{"compound": "tetragonal Au2PbCl8", "space_group": "No. 97", "method": "r²SCAN+rVV10", "distance to the next valence band [eV]": 0.15}
{"compound": "monoclinic NpThCa2As4", "space_group": "No. 10", "method": "r²SCAN+rVV10", "hole mass (at 3° from c) [m_e]": 0.38, "hole mass (along b) [m_e]": 0.62, "hole mass (at 3° from the normal to the bc plane) [m_e]": 2.4}
{"compound": "cubic GaMg23Y6", "space_group": "No. 225", "method": "r2SCAN meta-GGA", "mean Bader basin volume (Y) [Å³]": 21.4, "mean Bader basin volume (Mg) [Å³]": 24.7, "mean Bader basin volume (Ga) [Å³]": 38.0}
{"compound": "hexagonal Ta2GeB", "space_group": "No. 194", "method": "r2SCAN meta-GGA", "mean Bader basin volume (Ta) [Å³]": 13.6, "mean Bader basin volume (Ge) [Å³]": 19.4, "mean Bader basin volume (B) [Å³]": 12.2}